{"formula": "ordered BaZnSi0.5Sn0.5", "sg": "P-6m2, hexagonal", "case": "Sr-for-Ba substitution (Sr_Ba), substituted fraction x = 1/8", "xc": "GAM", "density of states within about 0.4 eV of the Fermi energy [states/eV per atom]": 0.403}
{"formula": "Al4Ni", "sg": "I4/mmm, tetragonal", "case": "(110) surface, film 7.8 angstroms in thickness", "xc": "SOGGA", "E_vac − E_F [eV]": 4.52}
{"formula": "SnCdSCl2", "sg": "Cmcm, orthorhombic", "case": "2D sheet, 2-layer stack", "xc": "r2SCAN", "ionization potential (IP) [eV]": 6.05}
{"formula": "AgHS", "sg": "Ama2", "xc": "HSE12s", "calculated minimum direct band gap [eV]": 2.195}